Simulation summary

With PBEsol, we obtain for Ca2PN3 (Cmce, orthorhombic) an onset of strong absorption (10 per μm) of 3.460 eV, a reflectance at 589 nm of 18.07 %, a refractive index at 589 nm of 2.479, an extinction coefficient at 589 nm of 0.000, a refractive index at 193 nm of 2.490 and an extinction coefficient at 193 nm of 1.212.
With BEEF-vdW, we obtain for Kr (Fm-3m) (at 4 GPa) an onset of strong absorption (10 per μm) of 8.567 eV, a reflectance at 589 nm of 4.876 %, a refractive index at 589 nm of 1.567, an extinction coefficient at 589 nm of 0.000, a refractive index at 193 nm of 1.718 and an extinction coefficient at 193 nm of 0.000. As measured, Kr (solid, Fm-3m) at ambient pressure has a refractive index of 1.367 (at 589 nm, 67 K).
Calculations on Sr2ZrPbO6 (P2_1/c, monoclinic) with r2SCAN yield an onset of strong absorption (10 per μm) of 3.455 eV, a reflectance at 589 nm of 14.62 %, a refractive index at 589 nm of 2.238, an extinction coefficient at 589 nm of 0.000, a refractive index at 193 nm of 2.483 and an extinction coefficient at 193 nm of 1.162.
With HSE06, we obtain for Ge (P43212) (-1.5% biaxial strain in the (100) plane) an onset of strong absorption (10 per μm) of 1.646 eV, a reflectance at 589 nm of 55.50 %, a refractive index at 589 nm of 6.273, an extinction coefficient at 589 nm of 1.869, a refractive index at 193 nm of 1.035 and an extinction coefficient at 193 nm of 2.747. In the lab, unstrained Ge (diamond, Fd-3m) shows a refractive index of 4.02 (298 K).
With RS-DDH, we obtain for FrKLuAgCl6 (F-43m, cubic) an onset of strong absorption (10 per μm) of 7.207 eV, a reflectance at 589 nm of 6.357 %, a refractive index at 589 nm of 1.674, an extinction coefficient at 589 nm of 0.000, a refractive index at 193 nm of 1.931 and an extinction coefficient at 193 nm of 0.000.
With M06-HF, we obtain for Pb3HgSSe3 (Pm, monoclinic) an onset of strong absorption (10 per μm) of 6.468 eV, a reflectance at 589 nm of 14.64 %, a refractive index at 589 nm of 2.240, an extinction coefficient at 589 nm of 0.000, a refractive index at 193 nm of 3.325 and an extinction coefficient at 193 nm of 0.066.
Calculations on VAsO5 (P4/nmm) (on the lattice of VPO5) with DD-RSH-CAM yield an onset of strong absorption (10 per μm) of 5.899 eV, a reflectance at 589 nm of 10.47 %, a refractive index at 589 nm of 1.957, an extinction coefficient at 589 nm of 0.000, a refractive index at 193 nm of 2.657 and an extinction coefficient at 193 nm of 0.274.
Calculations on Na4Y2ScInS8 (C2/m, monoclinic) (+1% biaxial strain parallel to (100)) with Hartree-Fock yield an onset of strong absorption (10 per μm) of 9.680 eV, a reflectance at 589 nm of 8.152 %, a refractive index at 589 nm of 1.799, an extinction coefficient at 589 nm of 0.000, a refractive index at 193 nm of 1.962 and an extinction coefficient at 193 nm of 0.000.